Simulation summary

ordered Mn3Ge0.5Si0.5 in P4/mmm, No. 123 by RPBE (remark: not the ground state) => computed bandgap 0.00 eV
ScLiNa2F6 in Fm-3m, No. 225 by r2SCANh => computed bandgap 8.13 eV
titanium orthosilicate in P2, No. 3, -0.8% [010] uniaxial strain by hybrid DFT (HSE06) => computed bandgap 5.80 eV
filled skutterudite Os4LaSb12, under 4 GPa by DFT-LDA => computed bandgap 0.00 eV [lab value: Os4LaSb12 (filled skutterudite, Im-3) at ambient pressure: band gap = 0 eV (a metal, no gap)]
w-boron nitride in P6_3mc, No. 186, biaxially strained by -1.5% in the (0001) plane by GW (G₀W₀@PBEsol) => computed bandgap 6.61 eV [lab value: unstrained BN (phase not stated): band gap = 6.4 eV (300 K, indirect)]
tetragonal barium titanate, biaxially strained by -2.4% in the (110) plane by GW (G₀W₀@PBEsol) => computed bandgap 3.40 eV [lab value: BaTiO3 (P4mm): band gap = 3.3 eV (n-type)]
SnSi5 in P2_1/m, No. 11, biaxially strained by -1% in the (001) plane by HSE03 => computed bandgap 0.49 eV
Cr3Si-type OsMo3, +2.4% biaxial strain parallel to (001), zero out-of-plane strain by DFT (PBEsol) => computed bandgap 0.00 eV [lab value: unstrained OsMo3 (A15, Pm-3n): band gap = 0 eV (a metal, no gap)]
ordered Mo0.75W0.25Te2 in Imm2, No. 44 by rev-vdW-DF2 => computed bandgap 0.72 eV
ordered InP0.5As0.5 in P-4m2, No. 115 by revPBE+D3(BJ) => computed bandgap 0.29 eV
PbFCl-type SrFI by rev-vdW-DF2 => computed bandgap 4.24 eV
Ti2Ag2Rb2PN3 in Fmm2, No. 42 by r2SCAN0 => computed bandgap 1.89 eV